First-principles data

Cd$_2$Hg$_3$Se$_2$Te$_3$ (Imm2), +3% biaxial strain in the (001) plane by DFT-PBE -> energy relative to the unstrained cell 6.825 meV/atom, mean in-plane stress, positive in tension 1.047 GPa
Sc$_5$Ni$_4$Ge$_2$Si$_4$ (Immm) by DFT-PBE -> volume 16 Å³/atom
NbW$_3$S$_8$ (Pmm2), -0.5% biaxial strain in the (010) plane by PBE+D3(BJ) (remark: doubtful) -> density of states within about 0.4 eV of the Fermi level 0.232 states/eV per atom
MgCdGa$_4$O$_8$ (F$\bar{4}$3m), +2% biaxial strain in the (001) plane, other dimensions held by DFT-PBE -> static dielectric constant 13
TaVSe5 (I4mm), at 4.5 GPa by DFT-r2SCAN -> density of states within about 0.2 eV of the Fermi level 0.567 states/eV per atom
BeGeCTe (I212121), -0.8% uniaxial strain along [100] by DFT-PBEsol -> energy relative to the unstrained cell 0.329 meV/atom, uniaxial stress, positive in tension -0.663 GPa
Pb$_3$Ti$_2$SnO$_9$ (P4/mmm) by WC -> calculated band gap 1.7 eV
KLaSnNbO$_6$ (F$\bar{4}$3m), at 2.5 GPa by DFT-PBEsol -> volume 13 Å³/atom